Simulation summary

Compound	System	Method	Remark	Result
GaN (0001) face bearing H2O on one in four first-layer Ga atoms and OH on all the others, once it has adsorbed 5.7 HCl/nm²	removal of one surface atom as NH3(g), 1.05 nm² supercell	HSE06//r2SCAN+rVV10	not checked against measurements; a rebuilt layer, which a real surface needn't reach; an upper bound; the polar slab has an unscreened field; the starting surface has a lower form	ΔE_removal at the most favorable site found, with any ligands drawn from the surface 0.95 eV
an isolated pair of neutral N and Cr atoms	lowest electronic state found, head-on collision, by centre-of-mass energy	scalar-relativistic Hartree-Fock	not checked against measurements	minimum internuclear distance at a collision energy of 3000 eV 0.2168 Å
a free-standing (100) film of 5 cation layers cut from antipolar orthorhombic (Pbca) HfO2	indexed on a 10.0 × 5.2 × 5.0 Å cell, bare	HSE06 on r2SCAN+rVV10 geometries	this method missed its lab check; the k-mesh can miss a band edge	IP (bulk VBM, higher-vacuum-level side) 8.73 eV; E_vac − E_VBM(bulk) on the side with the lower vacuum level 8.46 eV
bare Co(0001)	ordered monolayer of the carboxylic acid C13H26O2 (R-COOH → RCOO* + ½ H2, R = dodecyl), 3.81 molecules per nm², 1 per cell	rev-vdW-DF2	this kind of calculation missed its lab check; such tilts were far too large	tilt angle of the tails relative to the surface normal 46 °